DFT results

Ba3BiAs (P21/c) | r2SCAN+rVV10 | As 4s electron count per atom (filled states): 1.8 | band center ε_4s − E$_{VBM}$ of occupied As states: -8.84 eV | As 4p electron count per atom (filled states): 5.0 | band center ε_4p − E$_{VBM}$ of occupied As states: -0.89 eV
Ti$_{3}$Ge (Pmmn) | DFT (r2SCAN) | unscreened Drude plasma frequency ħω_p: 2.43 eV | smallest principal value of unscreened ħω_p: 2.18 eV | energy of the lowest plasmon mode: 18.17 eV | total solar absorptance of an opaque surface: 43 % | daylight transmission at 10 nm thickness: 21 % | spectral width of the indefinite-permittivity range: 0.00 eV